Simulation summary

We ran DFT-r2SCAN on In₃GaAlAs₅ (indium gallium aluminum arsenide) in Cm (remark: doubtful) and found that its mean electronic relative permittivity is 11.44 and its long-wavelength refractive index (mean over directions) is 3.382.
When CaCdLaAg intermetallic in P4mm is calculated with DFT-PBEsol, the elastic constant C13 is 38.87 GPa, the elastic constant C33 is 64.23 GPa, the elastic constant C44 is 29.31 GPa, the Drude plasma energy (mean over directions) is 3.826 eV, the Drude plasma energy (in the basal plane) is 4.285 eV and the Drude plasma energy (along c) is 2.682 eV.
When Mn3Co4Ge in I4/mmm (+1.6% biaxial strain in the (100) plane) is calculated with DFT-PBEsol, the lowest optical phonon at the zone centre (negative if imaginary) is 162.5 cm⁻¹.
When Y₃TaO₇ (yttrium tantalum oxide) in Cmcm is calculated with DFT-PBEsol (remark: without LO-TO splitting), the top optical phonon is 873 cm-1.